First-principles data

- tetrataenite (FeNi), (110) surface, thickness t = 10.5 Å: PBEsol γ_surf 2.8 J/m^2